{"compound": "monoclinic Zn3Cd2Mg3O8", "space_group": "Pm", "system": "In-on-Zn substitution (site 3 of 3), 1 in 6", "method": "r2SCAN", "a-axis lattice constant [Å]": 5.774, "unit-cell edge length b [Å]": 3.343, "lattice parameter c [Å]": 10.85, "average of the 4 shortest interatomic distances from the doping site [Å]": 2.078, "relative change in volume per atom [%]": 1.943}
{"compound": "tetragonal MnSi2(001) surface", "space_group": "I4/mmm", "system": "14.6 Å film", "method": "HISS", "theoretical band gap [eV]": 0.00}
{"compound": "Pt3Ag2", "space_group": "R-3m", "system": "(10-11) surface, 9.6 Å film", "method": "HSE06", "electron work function [eV]": 4.92}
{"compound": "NiCu2Al", "space_group": "I-4m2", "system": "(100) surface, 3.6 Å film", "method": "WC", "electron work function [eV]": 4.49}
{"compound": "tetragonal InPt2Np2(100) surface", "space_group": "P4/mbm", "system": "7.6 Å film", "method": "r2SCAN", "magnetic moment [μB per atom]": 1.66}
{"compound": "TaSn3S4Se4", "space_group": "P2/m", "method": "r2SCAN+SOC", "N(E) within ~0.4 eV of EF [states/eV per atom]": 0.163}
{"compound": "trigonal TiSi2", "space_group": "P3212", "system": "Ir-on-Ti substitution, 1 in 9", "method": "rMS-RPBEl", "N(E) within ~0.4 eV of EF [states/eV per atom]": 0.348}
{"compound": "rhombohedral RhNaSe2", "space_group": "R-3m", "system": "neutral Se-on-Rh antisite defect, 28-atom cell", "method": "PBEsol+DMFT", "maximum dynamically screened moment of a d shell in the paramagnetic state [Bohr magnetons]": 0.054, "max. d-shell μ_inst [Bohr magnetons]": 1.165}
{"compound": "triclinic In2S3", "space_group": "P1", "system": "Sb-on-S substitution (site 2 of 3), 1 in 21", "method": "TM", "remark": "doubtful: it includes the strain energy of another functional's geometry", "substitution energy [eV]": 2.46}
{"compound": "orthorhombic CuCoMgO3", "space_group": "Pmn21", "method": "LDA", "remark": "doubtful", "spin polarization near the Fermi level [%]": -47.30}
{"compound": "HfV2WN2", "space_group": "P4mm", "system": "(110) surface, 6.5 Å film", "method": "MS1", "N(E) within ~0.2 eV of EF [states/eV per atom]": 0.604}
{"compound": "tetragonal GaIrY2", "space_group": "P4/mmm", "system": "neutral Y vacancy, 32-atom cell, from the pure elements", "method": "HSE06", "remark": "doubtful: it includes the strain energy of another functional's geometry", "formation energy E_f [eV]": 2.48}
{"compound": "hcp Ni(11-20) surface", "space_group": "P63/mmc", "system": "7.3 Å film", "method": "EAM (force field)", "surface energy γ [J/m^2]": 2.03, "expt.": "Ni (Fm-3m): mean surface energy = 2.28 J/m² (solid-vapor surface)"}
{"compound": "orthorhombic GaAu2BaSi", "space_group": "Cmme", "method": "r2SCAN+rVV10", "N(E) within ~0.4 eV of EF [states/eV per atom]": 0.467}
{"compound": "trigonal AlB3P2As2", "space_group": "P3m1", "system": "Se-on-P substitution (site 1 of 2), 1 in 8", "method": "r2SCAN", "N(E) within ~0.4 eV of EF [states/eV per atom]": 0.142}
{"compound": "hexagonal AlAu2Hf(10-10) surface", "space_group": "P63/mmc", "system": "7.6 Å film", "method": "r2SCAN+SOC", "remark": "doubtful", "N(E) within ~0.2 eV of EF [states/eV per atom]": 0.520}
{"compound": "trigonal BiCdRbCl6", "space_group": "P312", "method": "PBEsol", "theoretical band gap [eV]": 3.94}
{"compound": "monoclinic Cu2Au3(001) surface", "space_group": "C2/m", "system": "13.4 Å film", "method": "PBEsol", "electron work function [eV]": 4.96}
{"compound": "RhCo2NiAl4", "space_group": "R-3m", "system": "(10-10) surface, 3.5 Å film", "method": "LDA", "remark": "doubtful: it includes the strain energy of another functional's geometry", "surface energy γ [J/m^2]": 2.75}
{"compound": "trigonal Sn2Pb7", "space_group": "P-31m", "method": "r2SCAN", "N(E) within ~0.4 eV of EF [states/eV per atom]": 0.449}
{"compound": "AuAg5In2", "space_group": "Pbam", "system": "neutral In-on-Ag antisite (site 2 of 3), 32-atom cell", "method": "PBEsol", "N(E) within ~0.4 eV of EF [states/eV per atom]": 0.289}
{"compound": "Ca3PdCu", "system": "(010) film, about 8 Å thick (on the ordered crystal's own axes), with Sr for the outermost Ca", "method": "r2SCAN", "electron work function [eV]": 2.70}
{"compound": "tetragonal TiSiO4", "space_group": "P-421m", "method": "r2SCAN", "hole effective mass (harmonic mean over directions) [mₑ]": 1.847}
{"compound": "orthorhombic Zn2Ca2Sr", "space_group": "Cmmm", "method": "SCAN+rVV10", "N(E) within ~0.2 eV of EF [states/eV per atom]": 0.782}
{"compound": "orthorhombic Ga5PAs3Sb(010) surface", "space_group": "Imm2", "system": "8.1 Å film", "method": "SCAN+rVV10", "electron affinity [eV]": 4.00}
{"compound": "monoclinic ScOF(010) surface", "space_group": "P21/c", "system": "5.1 Å film", "method": "HSE06", "theoretical lowest direct band-gap energy E_dir [eV]": 3.529}
{"compound": "AgEuSeF", "system": "(101)-oriented film, about 11 Å thick, with S for the outermost Se", "method": "r2SCAN", "remark": "doubtful", "electron work function [eV]": 3.55}
{"compound": "rhombohedral GaIrFe6", "space_group": "R-3m", "method": "mBEEF", "N(E) within ~0.4 eV of EF [states/eV per atom]": 0.564, "spin polarization near the Fermi level [%]": -27.26, "largest on-site spin moment [Bohr magnetons]": 2.940}
{"compound": "tetragonal Zn2Au4Ce(100) surface", "space_group": "I4/mmm", "system": "3.5 Å film", "method": "r2SCAN+SOC", "electron work function [eV]": 4.79}
{"compound": "wolframite-type MoZnO4", "system": "H-on-O substitution (2-fold site), 1 in 16", "method": "HSE06", "substitution energy [eV]": 3.02}
{"compound": "Ga3Al2As3Sb2", "space_group": "C2", "system": "Ge substituting for As (next to 4 Al), 1 in 9", "method": "HSE06", "remark": "doubtful", "substitution energy [eV]": 1.98}
{"compound": "triclinic Fe4Mo", "space_group": "P-1", "method": "r2SCAN", "remark": "doubtful", "a-axis lattice constant [Å]": 2.932, "unit-cell edge length b [Å]": 4.819, "lattice parameter c [Å]": 4.820, "mass per unit volume [g cm⁻³]": 8.581, "mean nearest-neighbour distance [Å]": 2.502, "average bond length from Fe to its 14 closest atoms [Å]": 2.688}